First-principles data

We ran optB88-vdW//r2SCAN+rVV10 on the reaction O-H* + Mo(NMe2)4 → O-Mo(NMe2)3* + HNMe2 (Mo(NMe2)4 = tetrakis(dimethylamido)molybdenum) at a full inhibitor layer of bis(dimethylamino)dimethylsilane (bound by SiMe2(NMe2)2 + H* → SiC4H12N* + C2H7N; 2.1 per nm²), less one molecule per cell, on a-SiO2 with an OH site density of 4.1 sites/nm² (1.45 nm² of surface per supercell) (remark: not checked against measurements; one patch of a glass that a learned potential made; the reference layer relaxed to a lower form; the slab has a lower form) and found that its transition-state energy (relative to the separated reactants) is -0.52 eV, its activation barrier (from the adsorbed state) is 0.48 eV, its reaction energy (from the separated reactants to the adsorbed products) is -1.35 eV and its reaction energy (from the separated reactants to the separated products) is -0.85 eV.
We ran RPBE//r2SCAN+rVV10 on the reaction Hf(MeCp)2Me2 → Hf(MeCp)2Me* + Me* (Hf(MeCp)2Me2 = dimethylbis(methylcyclopentadienyl)hafnium) on bare Ru(0001) (1.57 nm² cell) (remark: r2SCAN+rVV10 missed its lab check on barriers; a higher saddle may lie on the way; a lower path may exist) and found that its transition-state energy (relative to the separated reactants) is 1.26 eV.
When the reaction O-H* + Hf(NMe2)4 → O-Hf(NMe2)3* + HNMe2 (Hf(NMe2)4 = tetrakis(dimethylamido)hafnium) at a full inhibitor layer of imidazole (bound by imidazole + OH* → C3H3N2* + H2O; 3.3 per nm²) on a-HfO2 with an OH site density of 6.7 sites/nm² (1.19 nm² of surface per supercell) is calculated with optB88-vdW//r2SCAN+rVV10 (remark: not checked against measurements; one patch of a glass that a learned potential made), the transition-state energy (relative to the separated reactants) is -1.48 eV, the shift of the transition-state energy by the inhibitor (inhibited less uninhibited surface, each at its best site) is 0.53 eV, the reaction energy (from the separated reactants to the adsorbed products) is -2.01 eV and the reaction energy (from the separated reactants to the separated products) is -2.17 eV.
When the reaction Hf(MeCp)2Me2 → Hf(MeCp)Me2* + MeCp* (Hf(MeCp)2Me2 = dimethylbis(methylcyclopentadienyl)hafnium) at a full inhibitor layer of acetic acid (bound by AcOH → C2H3O2* + ½ H2; 7.4 per nm²), less one molecule per cell, on clean W(110) (1.48 nm² of surface per supercell) is calculated with rev-vdW-DF2//r2SCAN+rVV10 (remark: not checked against measurements; a surface atom is drawn up, over an unknown barrier; from a constrained structure, not a true saddle; the inhibitors move aside, over an unknown barrier), the transition-state energy (relative to the separated reactants) is 6.49 eV.
When the reaction [C6H6N]* + InMe3 → Me* + [C6H6N]InMe2* (InMe3 = trimethylindium) at a full inhibitor layer of aniline (bound by aniline → C6H6N* + ½ H2; 4.5 per nm²), less one molecule per cell, on bare TiN(100) surface (1.78 nm² of surface per supercell) is calculated with optB88-vdW//r2SCAN+rVV10 (remark: not checked against measurements), the transition-state energy (relative to the separated reactants) is 0.14 eV, the activation barrier (from the adsorbed state) is 1.19 eV and the reaction energy (from the separated reactants to the adsorbed products) is -0.55 eV.
We ran optB88-vdW//r2SCAN+rVV10 on the reaction O-H* + MoO2Cl2 → O-MoO2Cl* + HCl at a full inhibitor layer of acetylacetone (enol) (bound by Hacac + OH* → C5H7O2* + H2O; 2.8 per nm²) on wurtzite CoO(0001) with 5.7 bridging OH per nm² (a model of cobalt's native oxide) (1.40 nm² cell) (remark: not checked against measurements; from a constrained structure, not a true saddle; the top may be a constrained point on the way into the layer; the true top may be higher; this method nearly closes the oxide's gap) and found that its transition-state energy (relative to the separated reactants) is -0.82 eV, its activation barrier (from the adsorbed state) is 1.72 eV and its shift of the transition-state energy by the inhibitor (inhibited less uninhibited surface, each at its best site) is 0.61 eV.
When the reaction O-[C5H13O2Si]* + HfCl4 → O-HfCl3* + [C5H13O2Si]Cl at a full inhibitor layer of trimethoxy(propyl)silane (bound by Si(nPr)(OMe)3 + H* → SiC5H13O2* + CH4O; 2.0 per nm²) on OH-terminated a-WO3 (4.1 OH/nm²) as a model for tungsten native oxide (1.46 nm² of surface per supercell) is calculated with r2SCAN+rVV10 (remark: not checked against measurements; from a constrained structure, not a true saddle; one patch of a glass that a learned potential made), the transition-state energy (relative to the separated reactants) is 1.42 eV and the activation barrier (from the adsorbed state) is 2.41 eV.
We ran optB88-vdW//r2SCAN+rVV10 on the reaction [C2H4S2]H* + HfCl4 → [C2H4S2]HfCl3* + HCl at a full inhibitor layer of 1,2-ethanedithiol (bound by ethanedithiol → C2H5S2* + ½ H2; 6.1 per nm²) on clean Cu(111) (1.48 nm² of surface per supercell) (remark: not checked against measurements; an unconfirmed saddle) and found that its transition-state energy (relative to the separated reactants) is 0.05 eV and its activation barrier (from the adsorbed state) is 0.87 eV.
We ran r2SCAN+rVV10 on the reaction MoH2(C5H5)* + H2 → MoH3* + CpH on amorphous Si3N4 with 4.3 NH2 and 4.3 NH per nm², carrying the product of N-H* + MoCp2H2 → N-MoH2(C5H5)* + CpH (1.16 nm² of surface per supercell) (remark: not checked against measurements; a lower path may exist; its edge-sharing tetrahedra may be unusually reactive; one patch of a glass that a learned potential made; the slab has a lower form) and found that its transition-state energy (relative to the separated reactants) is 0.39 eV.